We ran DFT-PBEsol on a two-dimensional structure of In3GaSe4 (remark: doubtful) and found that its ionization potential is 6.0 eV.
We ran DFT-PBE on a two-dimensional structure of GaTe and found that its ionization potential is 5.2 eV.
We ran DFT-PBEsol on a sheet of GeBi2Te4 (-1% biaxial strain in its plane) (remark: doubtful) and found that its ionization potential is 5.1 eV.
We ran MS2 on a two-dimensional structure of ZrNBr and found that its ionization potential is 6.7 eV.
When a two-dimensional structure of WMoSe4 (-2% in-plane biaxial strain) is calculated with DFT-PBE, the ionization potential is 5.1 eV.
When a two-dimensional structure of SnO (uniaxially strained by +4.8% along a shortest lattice vector) is calculated with DFT-r2SCAN, the ionization potential is 5.6 eV.
When a two-dimensional structure of InCl3 is calculated with DFT-PBEsol, the ionization potential is 8.1 eV.
When a two-dimensional structure of SnBi2Te4 is calculated with DFT-HSE06, the ionization potential is 5.4 eV.
We ran HSE06@PBE on a two-dimensional structure of LaLuGeI2 (-1.2% in-plane biaxial strain) (remark: doubtful) and found that its ionization potential is 4.5 eV.
When a two-dimensional structure of MoSTe (-2% in-plane biaxial strain) is calculated with HSE06@PBE (remark: doubtful), the ionization potential is 4.7 eV.
When a two-dimensional structure of Ge2Bi3SbTe8 (-1.5% in-plane biaxial strain) is calculated with DFT-PBEsol, the ionization potential is 5.0 eV.
We ran PBE+D3 on a two-dimensional structure of SnCdO2 (remark: doubtful) and found that its ionization potential is 3.6 eV.
When a two-dimensional structure of HfSe2 is calculated with DFT-r2SCAN, the ionization potential is 5.9 eV.
We ran DFT-r2SCAN on a two-dimensional structure of AlN and found that its ionization potential is 5.5 eV.
We ran DFT-PBE on a two-dimensional structure of ScFeCl6 (-1% in-plane biaxial strain) and found that its ionization potential is 7.3 eV.
When a sheet of Mo2SSe3 (-1.6% biaxial strain in its plane) is calculated with DFT-r2SCAN (remark: doubtful), the ionization potential is 5.8 eV.
When a two-dimensional structure of MoS2 is calculated with DFT-PBE, the ionization potential is 5.9 eV.
We ran DFT-PBE on a two-dimensional structure of Ga3Te2Se (+1.5% in-plane biaxial strain) (remark: doubtful) and found that its ionization potential is 5.3 eV.
We ran DFT-PBEsol on a two-dimensional structure of Hf3ZrSSe7 and found that its ionization potential is 5.5 eV.
We ran DFT-PBEsol on a two-dimensional structure of WSeTe (+1.2% in-plane biaxial strain) (remark: doubtful) and found that its ionization potential is 5.4 eV.
We ran DFT-PBE on a sheet of Mo3WS8 (+1.6% biaxial strain in its plane) and found that its ionization potential is 5.8 eV.
We ran optB88-vdW on a two-dimensional structure of TiSnS4 (fixed ZrSnS4 cell) and found that its ionization potential is 6.7 eV.
We ran DFT-r2SCAN on a two-dimensional structure of Sc2SeTe2 and found that its ionization potential is 5.7 eV.
When a two-dimensional structure of PbS is calculated with DFT-PBEsol, the ionization potential is 4.4 eV.
When a two-dimensional structure of FeCl3 is calculated with revPBE (remark: not the ground state), the ionization potential is 7.2 eV.
When a two-dimensional structure of Bi2OSe2 (fixed Bi2OS2 cell) is calculated with HSE06@PBE, the ionization potential is 5.7 eV.
When a sheet of InGaSe2 is calculated with DFT (LDA), the ionization potential is 6.1 eV.
We ran PBE+D3 on a two-dimensional structure of SbInSe2Te (+0.5% in-plane biaxial strain) (remark: doubtful) and found that its ionization potential is 5.2 eV.
When a two-dimensional structure of MoTe2 is calculated with DFT (LDA), the ionization potential is 5.1 eV.
When a two-dimensional structure of MoSSe (-1% in-plane biaxial strain) is calculated with DFT-r2SCAN, the ionization potential is 5.8 eV.
We ran DFT-PBEsol on a two-dimensional structure of Zr4S5Se3 and found that its ionization potential is 5.9 eV.
We ran DFT-PBE on a sheet of PbSnNF (-1.2% biaxial strain in its plane) (remark: doubtful) and found that its ionization potential is 5.1 eV.